Simulation summary

Q: What does r²SCAN give for LaCo2BP [I4mm]?
A: The DOS within ~0.4 eV of E_F is 0.565 states/eV per atom.

Task: estimate the r²SCAN result for N replacing O (site 5 of 8) in Mg2Sc3GaO8 [Cm] (site fraction 1/16).
Answer: lattice constant a 17.14 Å, lattice parameter b 3.335 Å, unit-cell parameter c 5.809 Å, average of the 4 shortest interatomic distances from the doping site 2.174 Å and per-atom volume change ΔV/V_0 0.851 %

Task: estimate the optB88-vdW result for a neutral Al-on-Ga antisite in Fe5GaAl2 [I4/mmm] (32-atom host supercell, chemical potentials taken from the elemental phases) (remark: doubtful: it includes the strain energy of another functional's geometry).
Answer: ΔE_f -0.65 eV

Q: What does r2SCAN+SOC give for a (10-10) slab of Mg3PtAl3Ge2 [P-62m] (5.8 Å thick)?
A: The WF is 4.15 eV.

Task: estimate the r2SCAN+rVV10+SOC result for Au8In [I4/mmm].
Answer: DOS within ~0.4 eV of E_F 0.309 states/eV per atom

Q: What does GGA-PBEsol give for a neutral missing Zr atom in ordered Hf1.5Zr0.5Mn [P4/mmm] (periodic cell with 24 atoms)?
A: The mean radial shift ⟨Δr⟩ of the defect's first neighbours (negative if inward) is -0.019 Å and the displacement d_max of the most displaced host atom is 0.090 Å.

Q: What does LDA give for NbV3Cr2Co2 [I4mm] (remark: doubtful: it includes the strain energy of another functional's geometry)?
A: The enthalpy of formation is -0.03 eV/atom.

Q: What does r²SCAN give for Sb substituting for Ga (site 1 of 2) in InGaAlP3 [Pm] (1 in 4)?
A: The theoretical HOMO-LUMO energy gap ΔE_HL is 0.000 eV and the theoretical widest gap in the density of states around E_F is 0.226 eV.

Task: estimate the GGA-PBEsol result for wurtz-stannite Ag2HgGeS4 [Pmn21].
Answer: average volume per atom 22.5 Å³ per atom

Q: What does HSE give for a (010) slab of Hg2Zn3S4Se [Cm] (3.9 Å thick)?
A: The valence band maximum below the vacuum level is 6.45 eV.

Q: What does rVV10 give for a sheet of In3GaTe2Se2 [Pm] (number of layers: 1) (remark: doubtful)?
A: The EA is 4.72 eV.

Q: What does AM05 give for Zn replacing Fe in FeCo2Pt [P4/mmm] (25% Zn doping)?
A: The DOS within ~0.4 eV of E_F is 1.147 states/eV per atom, the electron spin polarization in an energy window around E_F is -47.58 %, the net spin magnetic moment per cell is 22.12 μB and the maximum atom-resolved spin moment is 2.717 μB.

Q: What does HSE give for a (001) slab of CrB-type yttrium monosilicide (5.7 Å thick)?
A: The DOS within ~0.2 eV of E_F is 0.964 states/eV per atom.

Task: estimate the HSE result for Cd2Si2PAs3 [C2].
Answer: theoretical E_g 1.77 eV

Task: estimate the LDA result for a (100) slab of Pb5SSe2Te2 [Imm2] (8.8 Å thick) (remark: doubtful: it includes the strain energy of another functional's geometry).
Answer: surface formation energy 0.47 J m⁻²

Q: What does r2SCAN+rVV10 give for the (110) surface of Ca2Ni3O8 [C2/m] (15.0 Å film)?
A: The valence band maximum below the vacuum level is 5.43 eV.

Task: estimate the r2SCAN+D3(BJ) result for MgW4Ir5 [P4/mmm].
Answer: DOS within ~0.2 eV of E_F 0.430 states/eV per atom

Q: What does r2SCAN+D3(BJ) give for Si replacing Sb (site 2 of 2) in CaSb [P-62m] (site fraction 1/18)?
A: The theoretical HOMO-LUMO energy gap ΔE_HL is 0.000 eV.

Task: estimate the HISS result for a (010) film of TaPd6Cu5 (film thickness ca. 12 Å, Miller indices {110} in the underlying tetragonal lattice, Au substitution at the outermost Cu positions).
Answer: DOS within ~0.2 eV of E_F 0.215 states/eV per atom

Q: What does r²SCAN give for ZrHf2SeS5 [Cm]?
A: The theoretical E_g is 1.17 eV.

Task: estimate the HSE12s result for a sheet of ordered Zr0.75Ti0.25S2 [R-3m] (number of layers: 1).
Answer: theoretical E_g 1.58 eV

Task: estimate the PET-OMat-S+D3(BJ) (machine-learned potential) result for a neutral Ga vacancy (next to 1 In and 3 Se) in InGa3Se3S [R3m] (32-atom cell, from the pure elements).
Answer: ΔE_f 2.00 eV

Q: What does TM give for Hf substituting for Zr (15-fold site) in Zr3AlS [Cmcm] (1 in 18) (remark: doubtful: it includes the strain energy of another functional's geometry)?
A: The substitutional energy is 0.25 eV.

Task: estimate the LDA result for Ge substituting for O (site 3 of 4) in YInO3 [P63cm] (1 in 18) (remark: doubtful: it includes the strain energy of another functional's geometry).
Answer: substitutional energy 8.87 eV

Task: estimate the GGA-PBEsol result for MgPtNiAl [F-43m].
Answer: DOS within ~0.2 eV of E_F 0.485 states/eV per atom and Fermi-surface average of v_F 6.609 10⁵ m/s

Q: What does HSE give for a (11-20) slab of Sc2InSe [R-3m] (7.3 Å thick)?
A: The theoretical E_g is 0.00 eV.

Q: What does HSE give for a neutral O vacancy (next to 1 La and 3 Y) in LaYCN2O2 [P3m1] (28-atom cell)?
A: The theoretical widest gap in the density of states around E_F is 3.509 eV and the theoretical HOMO-LUMO energy gap ΔE_HL is 1.524 eV.

Task: estimate the HSE result for O replacing C (next to 6 Zr) in ZrTaCSn [P-3m1] (site fraction 1/8).
Answer: substitutional energy -2.37 eV

Q: What does r2SCAN+D3(BJ) give for a sheet of VTe4 [P4/nbm] (number of layers: 1)?
A: The energy of cleavage is 0.36 J m⁻².

Q: What does r2SCAN+rVV10 give for a sheet of MnTa2F12?
A: The maximum atom-resolved spin moment is 4.422 μB.

Q: What does HSE give for LaAsS [Pnma]?
A: The theoretical HOMO-LUMO energy gap ΔE_HL is 0.026 eV.

Q: What does LDA give for Ge6Si5C3 [Cm]?
A: The DOS within ~0.4 eV of E_F is 0.079 states/eV per atom.